First-principles data

Mo_Ta (site 1 of 3) in a sheet of Ta5S8 (site fraction 1/10) was studied in GGA-PBEsol, where its substitution energy equals 0.6 eV.
Within PET-OMat-S (machine-learned potential), Ti_Cr in Zr2CrZn (P4/mmm) (site fraction 1/8) is found to have a substitution energy of -0.2 eV.
Ba substituting for La in LaTaO4 (Cmc21) (1 in 4) was studied in LDA (remark: doubtful: it includes the strain energy of another functional's geometry), where its substitution energy equals 3.9 eV.
Within optB88-vdW, Nb_Ta in ZrTaS2Te2 (P3m1) (site fraction 1/4) (remark: doubtful: it includes the strain energy of another functional's geometry) is found to have a substitution energy of -0.3 eV.
Within BLYP, Co_Ru in YRu2Ga2B (P4/mmm) (site fraction 1/8) (remark: doubtful: it includes the strain energy of another functional's geometry) is found to have a substitution energy of 0.5 eV.
Within HSE, Sb_As (site 5 of 6) in Ga5BAs6 (P1) (site fraction 1/24) is found to have a substitution energy of 0.0 eV.
Ge_Al (site 2 of 2) in Ga3Al4N7 (C2/m) (site fraction 1/16) was studied in LDA (remark: doubtful: it includes the strain energy of another functional's geometry), where its substitution energy equals 4.7 eV.
Within MACE-MPA-0 (machine-learned potential), Ge substituting for Bi in NaMnBi (P4/nmm) (1 in 8) (remark: doubtful) is found to have a substitution energy of 0.1 eV.
Zr substituting for Ti in TiNbCo6 (Fm-3m) (1 in 4) was studied in r2SCAN+SOC, where its substitution energy equals 0.5 eV.
Bi_Sb in CdAlSbSe (R3m) (site fraction 1/16) was studied in GGA-PBEsol, where its substitution energy equals 0.5 eV.
Within GGA-PBEsol, Br_O in Ba2LaRuO6 (R-3) (site fraction 1/18) (remark: not the ground state) is found to have a substitution energy of 2.0 eV.
Within r2SCAN+rVV10, W_Ge in scheelite-type HfGeO4 (site fraction 1/4) is found to have a substitution energy of 1.0 eV.